1. Ru3CuNi2Pt2 (Fmmm): HSE06 heat of formation 0.21 eV per atom
2. V4Se3S5 (Cm): HSE06+D3(BJ) heat of formation -1.00 eV per atom
3. ZnCs2F4 (I4/mmm): r²SCAN+D4+SOC heat of formation -2.86 eV per atom
4. Ga4V2Sc (I4/mmm): SevenNet-l3i5 (machine-learned potential) heat of formation -0.41 eV per atom
5. VAg3Te4 (P-43m): SCAN (remark: doubtful: it includes the strain energy of another functional's geometry) heat of formation -0.19 eV per atom
6. SnGe2Si6C (Cm): HSE06 heat of formation 0.20 eV per atom
7. SnAs2Te4 (R-3m): LDA heat of formation -0.09 eV per atom
8. BiIn2Au2Sb (R3m): SCAN (remark: doubtful: it includes the strain energy of another functional's geometry) heat of formation -0.16 eV per atom
9. Zr4Si3Ge5 (Cm): vdW-DF-cx (remark: doubtful: it includes the strain energy of another functional's geometry) heat of formation -0.69 eV per atom
10. LiAg3HfSe4 (P-43m): TM heat of formation -0.60 eV per atom
11. CdZnBe2Se4 (Pc): r2SCAN heat of formation -0.85 eV per atom
12. CdZnBe4Se6 (P1): r2SCAN heat of formation -0.86 eV per atom
13. AlGa3In4Sb8 (P-4m2): PET-OMat-S (machine-learned potential) heat of formation -0.11 eV per atom
14. NiRhAl2 (Fm-3m): HSE06 heat of formation -0.97 eV per atom
15. In4PAs2Sb (R3m): r2SCAN heat of formation -0.32 eV per atom
16. LaScSbTe (R3m): MACE-MPA-0 (machine-learned potential) heat of formation -1.26 eV per atom